Computed values

Cd2Zn2S3Se (P3m1) (+1.5% biaxial strain in the (0001) plane) was studied in Stillinger-Weber (force field) (remark: without LO-TO splitting), where its highest phonon wavenumber at q = 0 (without LO–TO splitting) equals 440 cm⁻¹.
MnFe (Pm-3m) (+3% uniaxial strain along [111], other dimensions held) was studied in LDA, where its net magnetization equals 1.51 μB per atom.
Within PBEsol, rutile TiO2 (P42/mnm) (remark: doubtful) is found to have a lowest zone-center optical phonon frequency (negative if imaginary) of 83.10 cm⁻¹.
Within PBE, HZO (HfZrO4) (P-4m2) is found to have an average volume per atom of 11.4 Å³ per atom.